Crystal	System	Functional	Remark	Energy change on moving the solute from its most stable bulk Ir site to the most stable segregation site (negative if bound) [eV]
C at the Σ11 (113)[1-10] symmetric tilt grain boundary in fcc Ir	1.17 solute atoms per nm²	DFT (PBEsol)	the same calculation in r2SCAN missed its lab check	-0.56